First-principles data

wurtzite CdSe (P6₃mc) containing 1.1×10²¹ cm⁻³ of Cl on the Se site (6.25% substitution) (regular array of uncharged dopant atoms, r2SCAN+rVV10-optimized cell of the undoped host, spin-orbit effects omitted) was studied in DFT-r2SCAN (remark: the same calculation in HSE06 missed its lab check), where its calculated ΔE_g (undoped host, same electron density, jellium background) equals -0.033 eV, its blue shift of the absorption edge of the undoped host at the same electron concentration in jellium equals 1.533 eV, its m*_opt (undoped host + jellium, same electron concentration) equals 0.469 m_0 and its unscreened plasma energy E_p of the undoped host with an equal conduction-electron density on a uniform positive background equals 1.80 eV.